Computed values

Y6As2Sb3Bi in P-1 | OFR2 | D(E) averaged from about 0.4 eV below to about 0.4 eV above E_F: 0.135 states/eV per atom
Hf2FeIr2CuGa2 in P-4m2, neutral Ga_Cu, simulation box of 32 atoms | r2SCAN | D(E) averaged from about 0.4 eV below to about 0.4 eV above E_F: 0.504 states/eV per atom | spin polarisation of the electronic states near the Fermi level: 3.10 % | total magnetization of the cell: 4.95 μB | maximum local spin moment: 1.726 μB
La3VAlS7 in P63 | PBEsol (remark: not the ground state; doubtful: the moment doesn't fit the electron count, so bands are partly filled on this k-mesh) | D(E) averaged from about 0.4 eV below to about 0.4 eV above E_F: 0.227 states/eV per atom | spin polarisation of the electronic states near the Fermi level: -49.22 % | maximum local spin moment: 1.608 μB
Hf6C3N2O in P-1, neutral N_C (site 1 of 2), simulation box of 36 atoms | PBEsol | D(E) averaged from about 0.4 eV below to about 0.4 eV above E_F: 0.238 states/eV per atom
Pd15AgSn4 in P4/mmm, Bi_Sn (site 2 of 2), substitution level 1/8 | r2SCAN | D(E) averaged from about 0.4 eV below to about 0.4 eV above E_F: 0.562 states/eV per atom
Y3RhGe3 in P-1, neutral Ge_Rh, simulation box of 28 atoms | HSE06 | D(E) averaged from about 0.4 eV below to about 0.4 eV above E_F: 0.415 states/eV per atom
ordered Sn0.3Ge0.6Si0.1 in Cm | rSCAN | D(E) averaged from about 0.4 eV below to about 0.4 eV above E_F: 0.033 states/eV per atom
ScRh2NiB in P4/mmm, Mn_Rh, substitution level 1/12 | r2SCAN | D(E) averaged from about 0.4 eV below to about 0.4 eV above E_F: 0.224 states/eV per atom | spin polarisation of the electronic states near the Fermi level: -33.06 % | total magnetization of the cell: 2.204 μB | maximum local spin moment: 2.585 μB
Ag2Zn5Al in I4/mmm, neutral V_Zn (next to 4 Ag and 8 Zn), simulation box of 32 atoms | r2SCAN+SOC | D(E) averaged from about 0.4 eV below to about 0.4 eV above E_F: 0.281 states/eV per atom
SrCuZn3 in C2/c | BEEF-vdW | D(E) averaged from about 0.4 eV below to about 0.4 eV above E_F: 0.519 states/eV per atom
ordered Mg0.625Zn0.375 in P63/mcm | HSE12 | D(E) averaged from about 0.4 eV below to about 0.4 eV above E_F: 0.283 states/eV per atom
NaCu4S4 in P-3m1, neutral S_Cu (3-fold site), simulation box of 36 atoms | PBEsol | D(E) averaged from about 0.4 eV below to about 0.4 eV above E_F: 0.237 states/eV per atom
IrSn2 in Fm-3m, Be_Sn, with 12.5% beryllium | r2SCAN | D(E) averaged from about 0.4 eV below to about 0.4 eV above E_F: 0.463 states/eV per atom
Rh2PdZn3 in P4/mmm | r2SCAN | D(E) averaged from about 0.4 eV below to about 0.4 eV above E_F: 0.432 states/eV per atom
YFe2SiP in I4mm | LAK | D(E) averaged from about 0.4 eV below to about 0.4 eV above E_F: 0.563 states/eV per atom
MgZnGa in C2/m | PBEsol | D(E) averaged from about 0.4 eV below to about 0.4 eV above E_F: 0.304 states/eV per atom
Mg14ZnSi in P-6m2, neutral V_Mg (next to 10 Mg, 1 Si and 1 Zn), simulation box of 32 atoms | TASK | D(E) averaged from about 0.4 eV below to about 0.4 eV above E_F: 0.308 states/eV per atom
TiNiAl5 in P4/mmm, Zn_Ni, substitution level 1/4 | r2SCAN | D(E) averaged from about 0.4 eV below to about 0.4 eV above E_F: 0.468 states/eV per atom
TaNbN in Cm, S substituting for N (site 2 of 2), 11.1% S | PBEsol | D(E) averaged from about 0.4 eV below to about 0.4 eV above E_F: 0.489 states/eV per atom
MnAu7 in I4/mmm | HISS | D(E) averaged from about 0.4 eV below to about 0.4 eV above E_F: 0.246 states/eV per atom | maximum local spin moment: 4.687 μB
Cu3AsS4 in P-43m, Al_As, substitution level 1/4 | PBEsol | D(E) averaged from about 0.4 eV below to about 0.4 eV above E_F: 0.438 states/eV per atom
BaAuSbSe3 in P21/m | PBEsol | D(E) averaged from about 0.4 eV below to about 0.4 eV above E_F: 0.115 states/eV per atom | G_H: 16.98 GPa | isotropic Young's modulus in the Voigt–Reuss–Hill (VRH) scheme: 45.08 GPa | isotropic Poisson ratio (VRH): 0.328 | v_L (polycrystal): 3.025 km s⁻¹ | S-wave velocity of the polycrystalline material: 1.532 km s⁻¹
Sc2V3O8 in C2/m, Cl substituting for O (next to 1 Sc and 2 V), 1 in 16 | r2SCAN (remark: doubtful: the average over energy may be far from the value at the Fermi level itself, and can even change the other way) | D(E) averaged from about 0.4 eV below to about 0.4 eV above E_F: 0.256 states/eV per atom
HfNb5C3N3 in P3m1, Pb_Hf, substitution level 1/4 | PBEsol | D(E) averaged from about 0.4 eV below to about 0.4 eV above E_F: 0.342 states/eV per atom